DFT results

We ran DFT (r2SCAN) on Br substituting for Cl (4-fold site) in hexagonal rubidium chromium chloride (Rb₃Cr₂Cl₉) (space group P6₃/mmc, #194) (1/18 substitution) and found that its cell parameter a is 7.047 Å, its lattice constant c is 17.85 Å, its ⟨d_NN⟩ (dopant site, 2-fold coordination) is 2.604 Å and its relative variation of the volume per atom is 1.044 %.
When the rhombohedral Pb1 S1 Se1 Sn1(11-20) surface (space group R3m, #160) (d_slab = 4.3 Å) is calculated with DFT (LDA), the VBM depth below vacuum is 5.0 eV.
When a (110) surface slab of Ga-Cu compound Ga₂Cu (approx. thickness 10 Å, In instead of the outermost Ga) is calculated with DFT (LDA), the workfunction is 4.3 eV.
We ran DFT (r2SCAN) on the (110) surface of cubic Cs3AlF6 (space group Fm-3m) (9.8 Å film) and found that its electron affinity is 1.2 eV.
We ran DFT-PBE on the trigonal B3 P2 Sb1(11-20) surface (space group P3m1, #156) (d_slab = 6.8 Å) and found that its average nearest-neighbour interatomic distance is 1.977 Å, its distance between the top and bottom atomic planes of the slab is 6.181 Å and its shortest nearest-neighbor distance is 1.898 Å.
We ran SevenNet-l3i5 (machine-learned potential) on monoclinic lutetium niobium oxide (LuNbO₄) (space group P2/c, #13) and found that its heat of formation is -3.1 eV per atom.
When a (100) slab of orthorhombic nickel gallium antimonide (Ni₂GaSb) (space group Pmn2₁, #31) (d_slab = 5.5 Å) is calculated with DFT-PBEsol, the workfunction is 4.8 eV.
Experiment gives GaAs (F-43m) a bulk modulus of 74.8 GPa (zincblende). We ran GFN1-xTB (tight binding) on gallium arsenide (GaAs) and found that its bulk modulus is 56 GPa.
When the (110) surface of RhCoAl2 (space group P4/mmm) (4.2 Å film) is calculated with DFT-PBE, the density of states within about 0.2 eV of the Fermi energy is 0.980 states/eV per atom, the spin polarisation near the Fermi level is -41.87 % and the maximum spin magnetic moment on a single atom is 0.893 μB.
When the orthorhombic PtSi(100) surface (space group Pnma, #62) (d_slab = 8.4 Å) is calculated with DFT-PBE, the γ_surf is 1.6 J/m2.
We ran DFT-PBE on the orthorhombic Li-Zr-Nb-Cu compound LiZrNbCu(010) surface (space group Pmm2, #25) (d_slab = 6.5 Å) and found that its average nearest-neighbour interatomic distance is 2.658 Å, its distance between the top and bottom atomic planes of the slab is 5.196 Å and its shortest nearest-neighbor distance is 2.460 Å.
When the tetragonal C1 N3 Ti4(110) surface (space group P4/mmm, #123) (d_slab = 6.4 Å) is calculated with DFT (LDA), the density of states within about 0.2 eV of the Fermi energy is 0.346 states/eV per atom.
We ran HSE06@PBE on a (100) surface slab of zirconium oxide (ZrO₂) (approx. thickness 7 Å, S instead of the outermost O) and found that its calculated minimum direct band gap is 2.605 eV.
We ran DFT-PBE on a neutral Ga-on-Al antisite in monoclinic gallium aluminum nitride (Ga₃AlN₄) (space group C2/m, #12) (32 atoms per supercell) and found that its mean outward relaxation of the nearest neighbours around the defect is 0.042 Å and its greatest distance moved by any host atom is 0.045 Å.
We ran r2SCAN+SOC on the monoclinic B2 Mg1 S6 Sr2(100) surface (space group C2/m, #12) (d_slab = 4.8 Å) (remark: doubtful: it includes the strain energy of another functional's geometry) and found that its γ_surf is 0.5 J/m2.
When the tetragonal B1 La1 N1 Ni1(001) surface (space group P4/nmm, #129) (d_slab = 22.1 Å) is calculated with PET-OMat-S (machine-learned potential), the γ_surf is 0.7 J/m2.